| Compound | Symmetry | System | Functional | Result |
|---|---|---|---|---|
| Ir8Ni3 | C2/m | (100) surface, 8.1 Å film | r2SCAN meta-GGA | ⟨d_NN⟩ 2.571 Å; separation of the film's two opposite outermost atomic planes 7.479 Å; shortest nearest-neighbor distance 2.548 Å |
| CaMg2Zn9(100) surface | C2/m, No. 12 | 8.5 Å thick film | r2SCAN meta-GGA | ⟨d_NN⟩ 2.640 Å; separation of the film's two opposite outermost atomic planes 7.281 Å; shortest nearest-neighbor distance 2.481 Å |
| FeIr2Pd | R3m | (11-20) surface, 6.7 Å film | DFT (PBEsol) | ⟨d_NN⟩ 2.532 Å; separation of the film's two opposite outermost atomic planes 5.511 Å; shortest nearest-neighbor distance 2.436 Å |
| NbPdGa(110) surface | I4mm, No. 107 | 8.2 Å thick film | r2SCAN meta-GGA | ⟨d_NN⟩ 2.606 Å; separation of the film's two opposite outermost atomic planes 6.597 Å; shortest nearest-neighbor distance 2.486 Å |
| BaRu2Ge2(100) surface | Fddd, No. 70 | 7.9 Å thick film | r2SCAN meta-GGA | ⟨d_NN⟩ 2.568 Å; separation of the film's two opposite outermost atomic planes 6.403 Å; shortest nearest-neighbor distance 2.335 Å |
| Ir2Pd3 | R-3m | (10-11) surface, 9.4 Å film | r2SCAN meta-GGA | ⟨d_NN⟩ 2.651 Å; separation of the film's two opposite outermost atomic planes 8.864 Å; shortest nearest-neighbor distance 2.557 Å |
| NbW2(10-10) surface | P-3m1, No. 164 | 7.8 Å thick film | r2SCAN meta-GGA | ⟨d_NN⟩ 2.648 Å; separation of the film's two opposite outermost atomic planes 6.443 Å; shortest nearest-neighbor distance 2.518 Å |
| Cu2ZrF8(101) surface | I422, No. 97 | 4.7 Å thick film | HSE06 hybrid DFT | ⟨d_NN⟩ 1.919 Å; separation of the film's two opposite outermost atomic planes 2.351 Å; shortest nearest-neighbor distance 1.868 Å |
| SrHfSb2 | R-3m | (11-20) surface, 4.2 Å film | r2SCAN meta-GGA | ⟨d_NN⟩ 2.925 Å; separation of the film's two opposite outermost atomic planes 2.575 Å; shortest nearest-neighbor distance 2.797 Å |
| FeNi6(10-11) surface | R-3, No. 148 | 12.3 Å thick film | r2SCAN meta-GGA | ⟨d_NN⟩ 2.404 Å; separation of the film's two opposite outermost atomic planes 11.51 Å; shortest nearest-neighbor distance 2.326 Å |
| Mg2YIn3(100) surface | Cmmm, No. 65 | 6.8 Å thick film | r2SCAN meta-GGA | ⟨d_NN⟩ 3.120 Å; separation of the film's two opposite outermost atomic planes 4.868 Å; shortest nearest-neighbor distance 3.071 Å |
| Co4PdNi(010) surface | Amm2, No. 38 | 7.6 Å thick film | DFT (PBEsol) | ⟨d_NN⟩ 2.375 Å; separation of the film's two opposite outermost atomic planes 6.603 Å; shortest nearest-neighbor distance 2.302 Å |
| Ni3Te2Se4(010) surface | C2/m, No. 12 | 3.7 Å thick film | r2SCAN meta-GGA | ⟨d_NN⟩ 2.247 Å; separation of the film's two opposite outermost atomic planes 2.377 Å; shortest nearest-neighbor distance 2.183 Å |
| Ag3Al | C2/c | (001) surface, 7.0 Å film | r2SCAN meta-GGA | ⟨d_NN⟩ 2.782 Å; separation of the film's two opposite outermost atomic planes 4.964 Å; shortest nearest-neighbor distance 2.737 Å |
| SrPt2GaAl | I-4m2 | (100) surface, 10.5 Å film | r2SCAN meta-GGA | ⟨d_NN⟩ 2.643 Å; separation of the film's two opposite outermost atomic planes 8.343 Å; shortest nearest-neighbor distance 2.465 Å |
| ordered TiSnS0.5Se3.5 | Cm, No. 8 | two-dimensional (2D) nanosheet, thickness of 2 layers | r2SCAN+D3(BJ) | ⟨d_NN⟩ 2.558 Å; height difference Δz between the highest and lowest atoms 9.241 Å; mean interlayer d-spacing 6.115 Å |